Compound & Space group & Case & Method & Remark & Result \\
\hline
Hf3 Pt1 & Pm-3n & - & DFT-PBEsol & - & cell volume per atom 19 Å³ per atom \\
Au1 La1 Sb1 & P63/mmc & - & DFT-PBEsol & - & computed band gap 0.0 eV \\
Ba1 Pb2 Zn1 & I4/mmm & +1.5% uniaxial strain along [110] & DFT-r2SCAN & - & average DOS within approximately ±0.2 eV of the Fermi level 0.472 states/eV per atom; strain energy 0.631 meV/atom; applied uniaxial stress (σ > 0 for tension) 0.626 GPa \\
pyrite-type MnTe2 & - & - & DFT (LDA) & doubtful: it includes the strain energy of another functional's geometry & ΔE relative to R-3m 238.1 meV/atom \\
C2 Co1 U2 & I4/mmm & - & DFT-r2SCAN & - & E_form -0.2 eV atom⁻¹ \\
Al4ZrTiO10 & Amm2 & - & DFT-PBEsol & - & computed smallest direct gap 3.311 eV \\
Ag1 As2 Ca2 Hg1 & P-6m2 & - & AM05 & doubtful: it includes the strain energy of another functional's geometry & E_form -0.6 eV atom⁻¹ \\
B2 TaRu & - & at 3 GPa & LDA (VWN) & - & average DOS within approximately ±0.2 eV of the Fermi level 1.552 states/eV per atom; average Fermi velocity 3.461 10⁵ m/s \\
Bi2 O2 Te1 & I4/mmm & +3% shear strain between [100] and [001] & DFT-r2SCAN & - & strain energy 1.346 meV/atom; σ_shear 0.726 GPa \\
Al5 Co1 Pd4 & P4/mmm & - & MACE-MPA-0 (machine-learned potential) & - & cell volume per atom 14 Å³ per atom \\
Au1 Cu5 & Pmmn & +1.5% uniaxial strain along [001], other dimensions held & EAM (force field) & - & strain energy 2.353 meV/atom; applied uniaxial stress (σ > 0 for tension) 3.889 GPa \\
Lu1 P4 Sc5 Se4 & P-1 & - & DFT-PBEsol & - & average DOS within approximately ±0.4 eV of the Fermi level 0.418 states/eV per atom \\
C18H10F2N2O4 & P-1 & at 2 GPa & HSE06+D3(BJ) & - & computed band gap 0.0 eV \\
Ni2 Pt1 Ru6 & P-3m1 & - & DFT-HSE06 & - & cell volume per atom 13 Å³ per atom \\
Co1 Nb1 Pd2 Si4 & Pm & on the lattice of ZrPd2CoSi4 & DFT-r2SCAN & - & avg. NN distance rNN 2.385 angstrom; mean bond length between the Nb site and its 14 nearest neighbours 2.966 angstrom \\
La3Rh2CdGa2 & Amm2 & - & DFT (LDA) & without LO-TO splitting & top zone-centre optical mode 187 cm⁻¹ \\
Al2 S1 Se2 & I41md & - & DFT-HSE06 & - & E_form -1.0 eV atom⁻¹ \\
C2 Co1 Gd1 & Cc & - & DFT-r2SCAN & - & cell volume per atom 12 Å³ per atom \\
V2OH2F2 & C2/c & +1.2% shear strain between [010] and [001] & DFT-PBEsol & doubtful & harmonic average of the effective mass of holes over crystal directions 4.634 m0 \\
Ag5 Pt2 & I4/mmm & on the lattice of Ag5Cu2 & DFT (LDA) & - & average DOS within approximately ±0.2 eV of the Fermi level 0.614 states/eV per atom \\
Fe1 Mg1 Mn1 V1 & F-43m & - & r2SCAN-L & doubtful & net spin moment 0.9 μB/atom \\
Ag3 Au2 Sc2 & C2/m & - & DFT-r2SCAN & - & d_avg (Ag site to first-shell neighbours) 2.909 angstrom \\
Ga2TeSe & - & sheet & DFT (LDA) & doubtful & electron affinity 4.3 eV \\
Nb2SnVS8 & Pmm2 & - & r2SCAN+D3(BJ) & - & average DOS within approximately ±0.4 eV of the Fermi level 0.316 states/eV per atom; largest on-site spin moment 1.351 Bohr magnetons \\